Computed values

r²SCAN+rVV10 gives monoclinic GeWO$_5$ (#9) a calculated band-gap energy of 3.62 eV.